Calculated properties

## amorphous SiO$_2$ with 4.1×10¹⁴ OH/cm², reaction O-H* + Hf(MeCp)2Me2 → O-Hf(MeCp)Me2* + MeCpH (Hf(MeCp)2Me2 = dimethylbis(methylcyclopentadienyl)hafnium), in-plane cell area 1.45 nm², pressure of the gas 10 Pa
transition-state theory on rev-vdW-DF2//r2SCAN+rVV10 results
remark: this method missed its lab check on sticking probabilities; one patch of a glass that a learned potential made; the saddle may be that of another motion; the slab has a lower form; with estimated vibrations
log10 of the net rate per site in s⁻¹, ignoring competing reactions (150 °C): -7.4
log10 of the net rate per site in s⁻¹, ignoring competing reactions (250 °C): -6.5
log10 of the net rate per site in s⁻¹, ignoring competing reactions (350 °C): -5.8
log10 of the net rate per site in s⁻¹, ignoring competing reactions (450 °C): -5.3

## clean W(110), reaction [CH3O3S]* + MoCl5 → Cl* + [CH3O3S]MoCl4* at a full inhibitor layer of methanesulfonic acid (bound by MeSO3H → CH3SO3* + ½ H2; 6.1 per nm²), in-plane cell area 1.48 nm², pressure of the gas 10 Pa
transition-state theory on r2SCAN+rVV10 results
remark: not checked against measurements; each molecule is taken to wait as the bound ion; from a constrained structure, not a true saddle; the adsorbed precursor is ionized, so this holds only at about one per cell; the final products' energy is unknown; with estimated vibrations
log10 of the net rate per site in s⁻¹, ignoring competing reactions (250 °C): -31.0
log10 of the net rate per site in s⁻¹, ignoring competing reactions (400 °C): -21.6
log10 of the net rate per site in s⁻¹, ignoring competing reactions (550 °C): -16.9